PBEsol on HSE06 geometries predicts that a nearest-neighbor Ga_Al–Oᵢ pair in sapphire (alumina) (charge +1, spin 1/2, about C1 symmetry, nucleus: O with 1 O at 1.32 Å and 2 Al at 1.88 to 2.03 Å, 1.32 Å from the atom with the most spin) has an isotropic ¹⁷O HFCC of -11.8 MHz, a ¹⁷O anisotropic hfi parameter (A∥ − a)/2 of -46.6 MHz, a ¹⁷O CQ of -13.7 MHz and a spin-up minus spin-down electron count in the atom's Voronoi cell of 0.254 electrons. PBEsol on HSE06 geometries predicts that Ga on Zr's site next to Nb on Zr's site in monoclinic ZrO2 (space group P21/c) (charge -1, spin 1/2, about C1 symmetry, nucleus: O with 1 Nb at 1.99 Å, 1 Zr at 2.03 Å and 1 Ga at 2.09 Å, 1.99 Å from the atom with the most spin) has an isotropic ¹⁷O HFCC of 4.09 MHz, a ¹⁷O anisotropic hfi parameter (A∥ − a)/2 of -2.24 MHz, a ¹⁷O CQ of 0.95 MHz and a spin-up minus spin-down electron count in the atom's Voronoi cell of 0.023 electrons. DD-PBE0 on HSE06 geometries gives a nearest-neighbor La_Zr–N_O pair in HZO (space group No. 7) (polar orthorhombic phase, Hf and Zr in alternate (001) planes, charge +1, spin 1/2, on the O site with 2 Hf and 2 Zr at a mean 2.19 Å, about C1 symmetry, nucleus: O with 2 Zr at 2.01 to 2.24 Å and 1 Hf at 2.10 Å, 2.63 Å from the atom with the most spin) an isotropic ¹⁷O HFCC of -5.66 MHz, a ¹⁷O anisotropic hfi parameter (A∥ − a)/2 of -4.39 MHz, a ¹⁷O CQ of 1.69 MHz and a spin-up minus spin-down electron count in the atom's Voronoi cell of 0.026 electrons. PBEsol on HSE06 geometries gives a nearest-neighbor N_O–N_O pair in IGZO (space group No. 10) (Ga and Zn ordered in rows, charge +1, spin 1/2, on the O site with 2 Ga and 2 Zn at a mean 1.99 Å and the O site with 2 Ga and 2 Zn at a mean 1.99 Å, about C2h symmetry, nucleus: O with 2 Ga at 1.88 to 2.16 Å and 2 Zn at 1.97 to 1.99 Å, 3.32 Å from the atom with the most spin, mean of 4 alike) an isotropic ¹⁷O HFCC of -3.08 MHz, a ¹⁷O anisotropic hfi parameter (A∥ − a)/2 of -1.86 MHz and a spin-up minus spin-down electron count in the atom's Voronoi cell of 0.011 electrons. r²SCAN on HSE06 geometries predicts that Ir on Hf's site in monoclinic HfO2 (space group P21/c) (charge +2, spin 3/2, about C1 symmetry, nucleus: O with 1 Ir at 1.88 Å and 2 Hf at 2.29 to 2.33 Å, 1.88 Å from the atom with the most spin) (remark: the ground state is unsure; in a test radical the isotropic part was over 25% off the all-electron value) has an isotropic ¹⁷O HFCC of -14.7 MHz and a ¹⁷O anisotropic hfi parameter (A∥ − a)/2 of -9.31 MHz. PBEsol on HSE06 geometries gives N on O's site next to a vacancy of Mg in MgO (space group Fm-3m) (charge -1, spin 1, about C2v symmetry, nucleus: O with 5 Mg at 1.99 to 2.06 Å, 3.05 Å from the atom with the most spin, mean of 4 alike) an isotropic ¹⁷O HFCC of -2.00 MHz, a ¹⁷O anisotropic hfi parameter (A∥ − a)/2 of -3.68 MHz, a ¹⁷O CQ of 0.99 MHz and a spin-up minus spin-down electron count in the atom's Voronoi cell of 0.044 electrons. PBEsol on HSE06 geometries gives Hf on La's site next to a vacancy of La in hexagonal La2O3 (space group P-3m1) (charge +1, spin 1/2, about C1 symmetry, nucleus: O with 1 O at 1.33 Å and 5 La at 2.75 to 2.95 Å, 1.33 Å from the atom with the most spin) (remark: a lower, rearranged state exists) an isotropic ¹⁷O HFCC of -14.4 MHz, a ¹⁷O anisotropic hfi parameter (A∥ − a)/2 of -60.0 MHz and a spin-up minus spin-down electron count in the atom's Voronoi cell of 0.357 electrons. DD-PBE0 on HSE06 geometries gives Zr on Si's site next to Zr on Si's site in α-quartz SiO2 (space group P3221) (charge +1, spin 1/2, about C1 symmetry, nucleus: O with 1 Si at 1.62 Å and 1 Zr at 1.93 Å, 2.47 Å from the atom with the most spin) an isotropic ¹⁷O HFCC of -19.3 MHz, a ¹⁷O anisotropic hfi parameter (A∥ − a)/2 of -8.45 MHz, a ¹⁷O CQ of -2.84 MHz and a spin-up minus spin-down electron count in the atom's Voronoi cell of 0.044 electrons. PBEsol on HSE06 geometries gives the point defect Hg_Ga in β-gallium oxide (space group No. 12) (charge +1, spin 1, on the Ga site with 6 O at a mean 2.00 Å, about Cs symmetry, nucleus: O with 2 Ga at 1.86 to 1.97 Å and 1 Hg at 2.15 Å, 2.15 Å from the atom with the most spin, mean of 2 alike) an isotropic ¹⁷O HFCC of -16.0 MHz, a ¹⁷O anisotropic hfi parameter (A∥ − a)/2 of -21.7 MHz, a ¹⁷O CQ of 6.95 MHz and a spin-up minus spin-down electron count in the atom's Voronoi cell of 0.270 electrons. PBEsol on HSE06 geometries gives F on O's site next to P on Si's site in Si2N2O (space group Cmc21) (charge +1, spin 1/2, about C1 symmetry, nucleus: O with 2 Si at 1.61 to 1.63 Å, 4.11 Å from the atom with the most spin) an isotropic ¹⁷O HFCC of -4.17 MHz, a ¹⁷O anisotropic hfi parameter (A∥ − a)/2 of -1.21 MHz, a ¹⁷O CQ of -5.22 MHz and a spin-up minus spin-down electron count in the atom's Voronoi cell of 0.008 electrons. PBEsol on HSE06 geometries predicts that a nearest-neighbor Al_Si–N_O pair in zirconium silicate (space group No. 141) (charge +3, spin 1/2, about C1 symmetry, nucleus: O with 1 Si at 1.63 Å and 2 Zr at 2.16 to 2.23 Å, 3.17 Å from the atom with the most spin) has an isotropic ¹⁷O HFCC of -1.40 MHz, a ¹⁷O anisotropic hfi parameter (A∥ − a)/2 of -1.15 MHz, a ¹⁷O CQ of -2.16 MHz and a spin-up minus spin-down electron count in the atom's Voronoi cell of 0.007 electrons. DD-PBE0 on HSE06 geometries gives vanadium (V, which isn't a vacancy) on Ti's site in anatase TiO2 (space group I41/amd) (charge 0, spin 1/2, about Cs symmetry, nucleus: O with 2 Ti at 1.91 to 1.96 Å and 1 V at 2.00 Å, 2.0 Å from the atom with the most spin) an isotropic ¹⁷O HFCC of 3.08 MHz, a ¹⁷O anisotropic hfi parameter (A∥ − a)/2 of -0.94 MHz, a ¹⁷O CQ of -1.85 MHz and a spin-up minus spin-down electron count in the atom's Voronoi cell of -0.001 electrons.